Simulation summary

Task: estimate the r²SCAN molecular dynamics result for the recoil ejection of HF from the surface of rearranged form of amorphous HfO2 with F, then modified (added HF: 5.0 per nm²) (COM kick to HF along the outward normal, E_recoil = 1.587 eV, 1 F-Hf bond to slab, group's F at depth 2.49 Å from topmost atom, A_cell = 1.19 nm², T = 0 K, one run) (remark: may be off, as the trajectory didn't conserve energy well; a learned potential made the glass).
Answer: surface-normal KE of HF at 136.3 fs 0.33 eV and surface-normal KE of HF at 166.3 fs 0.25 eV